- non-crystalline InGaZnO$_{4}$ with OH, rearranged, then with added HF at an areal density of 6.9 nm⁻², recoil ejection of GaF2 from the surface, single 11.92 eV recoil event, entire GaF$_{2}$ fragment knocked perpendicularly away from the surface, initially held by 2 Ga–O bonds with its Ga atom 1.08 Å lower than the highest atom, lateral cell area 1.16 nm², 0 K: r2SCAN molecular dynamics (remark: a learned potential made the glass) E$_{kin}$,⊥(GaF$_{2}$) at t = 151.3 fs 0.92 eV